Calculated properties

## Co$_{3}$Al$_{2}$ in P4/mmm, No. 123
rSCAN results
net moment: 0.5 μB per atom

## Ru3Ag2Ni7 in P3m1
DFT-PBEsol results
net moment: 0.2 μB per atom

## PuIr3B2 in P6/mmm, +1.6% biaxial strain in the (0001) plane
DFT (LDA) results
net moment: 0.9 μB per atom

## Pu$_{2}$Rh$_{2}$In in P4/mbm, No. 127, +2.4% uniaxial strain along [100], other dimensions held
DFT-HSE06 results
net moment: 2.0 μB per atom

## MnFe$_{6}$Ge$_{6}$ in P6/mmm, No. 191, +2% uniaxial strain along [11-20]
N12 results
net moment: 1.1 μB per atom

## ZrMn$_{2}$Cd$_{3}$ in P4/mmm, No. 123
DFT-r2SCAN results
net moment: 0.0 μB per atom

## Ru$_{3}$Ir$_{2}$Co$_{2}$ in R$\bar{3}$m, No. 166
DFT-r2SCAN results
net moment: 0.6 μB per atom

## CuCr$_{4}$AlSe$_{8}$ in F$\bar{4}$3m, No. 216, -1% uniaxial strain along [110]
DFT-PBEsol results
net moment: 0.9 μB per atom

## C$_{12}$H$_{10}$CuN$_{12}$ in P$\bar{1}$, No. 2
HSE06+D3(BJ) results
net moment: 0.0 μB per atom

## hcp Co
DFT-r2SCAN results
net moment: 1.7 μB per atom
expt.: saturation moment per atom 1.72 μB (bulk)

## GdPt$_{3}$Ge in P4mm, No. 99
OFR2 results
net moment: 1.4 μB per atom

## UCo2Ge2 in I4/mmm, +1.6% biaxial strain in the (001) plane
DFT (LDA) results
net moment: 0.5 μB per atom